DFT results

compound; symmetry; functional; cell volume per atom [Å^3/atom]
BaBrIO4; Aea2, no. 41; r²SCAN+D3(BJ)-ATM; 19.9
Ba3SSe2; Immm; HSE06; 35.2